DFT results

* tetragonal TaV2C (No. 129): isotropic Eliashberg theory in PBEsol superconducting Tc within the isotropic approximation to Eliashberg theory 2.0 K
* trigonal SrZn2As2 (No. 164): r2SCAN compression modulus 62 GPa
* cubic CoGa2O4 (No. 227), temperature: 300: Boltzmann equation in r2SCAN+U (remark: without scattering by spins) average lattice thermal conductivity at 300 K (r2SCAN+U) 24.2 W/m·K, lattice thermal conductivity along the least conductive direction at 300 K (BTE, r2SCAN+U) 24.18 W/m·K, ratio of maximum to minimum directional lattice thermal conductivity at 300 K from the Boltzmann transport equation with r2SCAN+U 1.00 [experimental value: thermal conductivity 13.4 W/(m K) (spinel, single crystal, 298 K)]
* cubic La3YO (No. 221): r2SCAN+rVV10 formation energy -1.25 eV per atom
* rhombohedral ordered Hg0.2Cd0.8Te (No. 160): AMSET without the carriers' screening of phonons (r2SCAN's bands fitted to HSE06's, with spin-orbit coupling) μn at 300 K from AMSET 833 cm2/V·s, peak n-type thermoelectric power factor S²σ at 300 K from AMSET 3.2 μW/(cm K²), AMSET-predicted Seebeck coefficient α at 300 K for 10¹⁹ cm⁻³ electron doping -61 μV/K, zT_max (n-type, 300 K, assumed κ_lat) 0.09, AMSET electron mobility along the second-best axis at 300 K 933 cm2/V·s, intrinsic electron–polar-phonon scattering rate at 300 K 23.8 per ps [experimental value: Hg0.2Cd0.8Te (alloy, F-43m): electron mobility 1260 cm²/(V s) (298 K)]
* monoclinic MgNiAl3 (No. 11): r2SCAN magnetic moment per atom 0.00 μ_B/atom
* triclinic ScTi9N10 (No. 2): r2SCAN G-modulus 198 GPa, elastic modulus (E) 482 GPa
* orthorhombic La4P3S (No. 65): r2SCAN compression modulus 79 GPa